According to r²SCAN, a magnesium–oxygen defect pair (Mg$_{\mathrm{Si}}$–O$_{\mathrm{i}}$) in 4H-silicon carbide (4H polytype, charge -2, C1 symmetry, local vibrational mode: the highest of 2 found about its light atoms, mainly a stretch of C-O) has a harmonic frequency of 1231 1/cm, a harmonic vibrational frequency with ¹⁸O substituted for ¹⁶O at the defect O atom of 1198 1/cm and a harmonic frequency with ¹³C replacing one ¹²C atom 1.41 Å from the defect's O of 1211 1/cm.
At the r2SCAN+rVV10 level, the band of the O-H stretch of hydrogen-bonded OH bonded to Si (the 3rd highest in wavenumber of 3 such; one mode per cell) at the reacting site before the step O-H* + HfCl4 → O-HfCl3* + HCl on a-SiO$_2$ terminated by OH at an areal density of 4.1 nm⁻² (cell area 1.5 nm²) (remark: such values missed their lab check in r2SCAN+rVV10; one small patch, and a learned potential made the glass) shows a harmonic vibrational frequency of 3515 1/cm and a harmonic frequency of the deuterated isotopologue (D replacing H) of 2565 1/cm.
At the ωB97X-D3(BJ) level, gaseous BH3⁺ (doublet, cation of: borane) shows a harmonic frequency ω_1 (of 6 modes, lowest first) of 580 1/cm, a harmonic frequency ω_2 (of 6 modes, lowest first) of 866 1/cm, a harmonic frequency ω_3 (of 6 modes, lowest first) of 1047 1/cm, a harmonic frequency ω_4 (of 6 modes, lowest first) of 1860 1/cm, a harmonic frequency ω_5 (of 6 modes, lowest first) of 2230 1/cm and a harmonic frequency ω_6 (of 6 modes, lowest first) of 2877 1/cm.
At the GGA-PBEsol level, the band of the antisymmetric deformation of SiH3 bonded to Si (2 modes per cell) at the reacting site before the step SiH3* → SiH* + H2(g) (at two bonded surface atoms (Si-SiH3 and Si-H)) on otherwise H-covered Si(110) (1.3 nm² cell) shows an ω$_{harm}$ (intensity-weighted mean) of 883 1/cm.
According to r²SCAN, a hydrogen–hydrogen defect pair (H$_{\mathrm{i}}$–H$_{\mathrm{i}}$) in α-alumina (R$\bar{3}$c) (charge +2, C1 symmetry, local vibrational mode: the 6th highest of 6, shared by the defect's H and H) has a harmonic frequency of 984 1/cm.
According to PBEsol at r2SCAN's lattice, a carbon–hydrogen defect pair (C$_{\mathrm{O}}$–H$_{\mathrm{i}}$) in m-hafnium oxide (charge +3, at a 3-fold site of O, C1 symmetry, local vibrational mode: the 2nd highest of 5, a bend or wag of H across its bond to C) has a harmonic frequency of 1229 1/cm.
At the PBEsol at r2SCAN's lattice level, C on O's site next to a vacancy of O in bixbyite In2O3 (Ia-3) (charge 0, C1 symmetry, local vibrational mode: the only one found about its light atoms) (remark: its lab check passed, but had no case like this; the defect has a further local mode, which wasn't calculated) shows a harmonic frequency of 720 1/cm.
According to ωB97X-D3(BJ), gaseous BHF2 (name: difluoroborane) has a harmonic frequency ω_1 (of 6 modes, lowest first) of 535 1/cm, a harmonic frequency ω_2 (of 6 modes, lowest first) of 928 1/cm, a harmonic frequency ω_3 (of 6 modes, lowest first) of 1093 1/cm, a harmonic frequency ω_4 (of 6 modes, lowest first) of 1176 1/cm, a harmonic frequency ω_5 (of 6 modes, lowest first) of 1428 1/cm and a harmonic frequency ω_6 (of 6 modes, lowest first) of 2705 1/cm.
At the r2SCAN+rVV10 level, the band of the Ge-H stretch of GeH bonded to three Ge (2 modes per cell) at the reacting site before the step GeH3* → GeH* + H2(g) (at two bonded surface atoms (Ge-GeH3 and Ge-H)) on H/Ge(110) (H-capped everywhere but the reacting site) (cell area 1.4 nm²) shows an ω$_{harm}$ (intensity-weighted mean) of 2044 1/cm, a 0→1 transition wavenumber (Morse oscillator estimate) of 1963 1/cm and a harmonic frequency of the deuterated isotopologue (D replacing H) of 1455 1/cm.
According to ωB97X-D3(BJ), gaseous SiOI (name: iodooxosilicon) has a harmonic frequency ω_1 (of 3 modes, lowest first) of 180 1/cm, a harmonic frequency ω_2 (of 3 modes, lowest first) of 348 1/cm and a harmonic frequency ω_3 (of 3 modes, lowest first) of 1224 1/cm.
At the r2SCAN+rVV10 level, a loss peak (mostly the N-H stretch of weakly hydrogen-bonded NH bonded to two Si) in the infrared difference spectrum (after less before, reacting groups only, field normal to the surface, 20 cm-1 line width) of the step N-H* + MoF6 → N-MoF5* + HF on β-Si3N4(0001) with 6.0 NH2 and 6.0 NH per nm² (1.5 nm² cell) (remark: such values missed their lab check in r2SCAN+rVV10; the product may have lower forms) shows a harmonic vibrational frequency of 3394 1/cm.
According to PBEsol at r2SCAN's lattice, a sulfur–nitrogen defect pair (S$_{\mathrm{N}}$–N$_{\mathrm{i}}$) in wurtzite gallium nitride (charge 0, Cs symmetry, local vibrational mode: the highest of 4, shared by the defect's N and S) has a harmonic frequency of 917 1/cm.
At the r²SCAN level, a gallium–hydrogen defect pair (Ga$_{\mathrm{Si}}$–H$_{\mathrm{i}}$) in zinc blende Si$_{0.5}$Ge$_{0.5}$ (an ordered alloy, charge 0, Cs symmetry, local vibrational mode: the 2nd highest of 4 found about its light atoms, in a phonon gap) (remark: its lab check passed, but had no case like this; less sure, as it changed much in a smaller cell) shows a harmonic frequency of 333 1/cm.
According to PBEsol at r2SCAN's lattice, a calcium–hydrogen defect pair (Ca$_{\mathrm{Ga}}$–H$_{\mathrm{i}}$) in β-gallium oxide (charge 0, at a 6-fold site of Ga, C1 symmetry, local vibrational mode: the 2nd highest of 3, a bend or wag of H across its bond to O) has a harmonic frequency calculated in the 80-atom host supercell with one k-point of 1323 1/cm.
At the r2SCAN+rVV10 level, the band of the antisymmetric C-H stretch of CH3 bonded to C (6 modes per cell) at the reacting site after the step AsH2C(CH3)3(g) → AsHC(CH3)3* + H* (at two bonded surface atoms (bare Al and bare As)) on clean AlAs(110) (cell area 1.4 nm²) (remark: the product may have lower forms) shows an ω$_{harm}$ (intensity-weighted mean) of 3064 1/cm, a 0→1 transition wavenumber (Morse oscillator estimate) of 2933 1/cm and a harmonic frequency of the deuterated isotopologue (D replacing H) of 2268 1/cm.